{"compound": "Si vacancy near the Si2N2O/Si(001) interface", "system": "0.9 Å into the Si from interface 2, at a site bonded to 1 N + 1 O + 2 Si, Fermi level at the VBM of Si, against Si", "method": "HSE", "remark": "one site in one model; its rebonding leaves an atom further out short of a bond; not checked against measurements", "ΔHf (q = +2) [eV]": 2.67}
{"compound": "gallium zinc oxide (amorphous, 1 Ga per 1 Zn)", "system": "Zn atom (bonded to 4 O; 3.72 Å from the defect) at an O vacancy holding one H (charge +1; as H on metal; the missing O was bonded to 1 Ga and 3 Zn; nearest metals Ga at 1.9 Å, Zn at 2.1 Å, Zn at 2.7 Å, Ga at 2.8 Å and Zn at 3.1 Å)", "method": "LAK on r2SCAN geometries", "remark": "such values missed their lab check; a learned potential made the glass", "electric quadrupole interaction constant C_Q(⁶⁷Zn) [MHz]": -15.5}
{"compound": "bilayer heterojunction with a ZrS2 top layer and a polar CuGaP2Se6 bottom layer", "system": "(√3×√3)R30° on (1×1), polar layer strained to fit, with ZrS2 on its Cu-free face and its dipole pointing away from that face", "method": "optB86b-vdW", "remark": "not checked against measurements", "Ev vs. top-surface vacuum level [eV]": -5.938, "energy of the conduction band bottom with the top-side vacuum level set to zero [eV]": -5.467}
{"compound": "the reaction Si2Cl6* → 2 SiCl3* on Ni/Si-terminated NiSi(111) precovered with 7.8 Ni per nm²", "system": "1.16 nm² cell", "method": "harmonic transition-state theory on RPBE//rev-vdW-DF2", "remark": "the path may rise further; only an estimate, as no saddle converged; may be too fast, as any rise to the separated fragments isn't counted", "log₁₀ of the surface reaction probability per collision from the gas phase at 300 °C": -10.1}
{"compound": "diamond cubic Si", "space_group": "Fd-3m", "system": "Bi on Si's site next to interstitial Si, net spin 0 μB at charge +1 and 1 μB at charge 0, in a metastable form at charge 0", "method": "r²SCAN", "remark": "from an extrapolated curve; such values missed their lab check", "lattice relaxation energy in charge state 0, starting from the relaxed structure of charge state +1 [eV]": 0.08, "Huang–Rhys factor S for relaxation in charge state 0 from the geometry of charge state +1": 9.4}
{"compound": "indium gallium oxide (amorphous, 1 In per 2 Ga)", "system": "O atom (bonded to 3 In; 3.46 Å from the defect) at an O vacancy (charge 0; the missing O was bonded to 3 Ga; nearest metals Ga at 1.5 Å, In at 2.2 Å, Ga at 2.8 Å, Ga at 2.9 Å and Ga at 3.4 Å)", "method": "LAK on r2SCAN geometries", "remark": "such values missed their lab check; a learned potential made the glass", "¹⁷O QCC (C_Q) [MHz]": 5.13}
{"compound": "O interstitial close to the Si(001)/HfSiO4 interface", "system": "0.5 Å into the Si from interface 2, the lower (001) face of Si against HfSiO4, bonded to 2 Si at charge 0, Fermi level at the VBM of Si, against O2 molecules", "method": "r²SCAN", "remark": "one site in one model; not checked against measurements", "ΔHf (q = 0) [eV]": -4.39}
{"compound": "an extra Ni atom in amorphous Y2O3", "system": "charge 0, mean over cells' lowest sites", "method": "PBEsol on r2SCAN geometries", "remark": "not checked against measurements; a learned potential made the glass; the glass settled further in some cells", "solution energy with respect to elemental bulk Ni [eV]": 1.22, "solution energy (atomic Ni reference) [eV]": -4.24}
{"compound": "atomic nitrogen incorporated interstitially just below the (100)-oriented Mo surface", "system": "most stable subsurface site at depths of 2.15 to 4.3 Å, 1.3 N per nm²", "method": "RPBE on rescaled rev-vdW-DF2 geometries", "remark": "the same calculation in rev-vdW-DF2 missed its lab check on pure metals", "energy of absorption per N atom from NH3 gas with release of 3/2 H2 gas (negative if exothermic) [eV]": 1.52}
{"compound": "gaseous ZrCpF3", "system": "name: (cyclopentadienyl)trifluorozirconium", "method": "binary-encounter-Bethe (BEB) theory on G0W0 levels//ωB97X-D3(BJ)", "remark": "not checked against measurements", "maximum total ionisation cross section by electron impact [Å²]": 18.2, "electron energy at which the ionization cross section peaks [eV]": 89}
{"compound": "wurtzite GaN", "space_group": "P63mc", "system": "Ca on Ga's site next to P on N's site, charge 0, spin 1/2, about C3v symmetry, nucleus: Ga with 4 N at 1.96 to 1.97 Å, 3.06 Å from the atom with the most spin", "method": "r2SCAN on HSE06 geometries", "⁶⁹Ga quadrupole coupling constant [MHz]": 1.30, "Voronoi spin population of the atom [electrons]": -0.001}
{"compound": "Ge(111), with one Cl on each top Ge atom", "system": "etch step F(g) → F (on the site's own Ge), with none of the surface's bonds parted (the first reaction of F• near the Ge-Ge back bond of (*Ge)3GeCl), 1.25 nm² cell", "method": "rev-vdW-DF2//r2SCAN+rVV10", "remark": "r2SCAN+rVV10 missed its lab check on barriers; a barrierless path may exist; a state is metallic, and so sensitive to the k-mesh; another bond may react more easily; semilocal DFT tends to lower or remove radicals' barriers; the etchant has already bound at the start; the saddle covers only part of the step; the saddle may be that of another motion", "reverse activation energy [eV]": 0.05}
{"compound": "clean Ru(0001) surface", "system": "C atom (bonded to 3 H and C, and to Ru of the surface) of intact adsorbed W(NtBu)2(NMe2)2, surface coverage 0.63 nm⁻²", "method": "PBEsol ΔSCF on r2SCAN+rVV10 geometries", "remark": "its lab check passed, but had no case like this; partly dissociated, with a bond stretched by over 18%; at best metastable, as a reacted form is lower", "C 1s core-level binding energy (CLBE, Fermi-level reference, aligned to one measured peak) [eV]": 284.32}
{"compound": "gas-phase metathesis PtCl2(CO)2 + Al(N(CH3)2)3 → Pt(N(CH3)2)Cl(CO)2 + Al(N(CH3)2)2Cl", "method": "collision-limit rate theory on PW6B95-D3(BJ)//ωB97X-D3(BJ)", "remark": "not checked against measurements; no saddle was found, and the real rate may be far lower; one step's saddle wasn't found in DFT; the pair may be trapped as a complex", "upper bound on log10 k_HPL at 100 °C (k in cm³/molecule/s)": -9.8, "upper bound on log10 k_HPL at 200 °C (k in cm³/molecule/s)": -9.7, "upper bound on log10 k_HPL at 300 °C (k in cm³/molecule/s)": -9.7, "upper bound on log10 k_HPL at 400 °C (k in cm³/molecule/s)": -9.7}
{"compound": "a-GeS2", "system": "reaction S-S + H2O → S-OH + H-S of one molecule with one S-S bond, arithmetic mean across 3 typical bonds", "method": "PBE0-D3(BJ) on r2SCAN+rVV10 geometries", "remark": "the same calculation in r2SCAN+rVV10 missed its lab check on reaction energies; a learned potential made the glass; many such bonds gave no path", "net reaction energy E_rxn (reference: molecule in vacuum and empty glass matrix, negative values favorable) [eV]": 0.74}
{"compound": "amorphous In-Ga-Zn oxide (In:Ga:Zn = 1:3:2)", "system": "Zn atom (bonded to 4 O; 2.79 Å from the defect) at interstitial H (charge -1; as H on metal; nearest metals Ga at 1.8 Å, Zn at 1.8 Å, Zn at 2.8 Å, In at 2.9 Å and Ga at 3.1 Å)", "method": "HSE06 on r2SCAN geometries", "remark": "such values missed their lab check; a learned potential made the glass; usually not the lowest form at this charge", "electric quadrupole interaction constant C_Q(⁶⁷Zn) [MHz]": -17.2}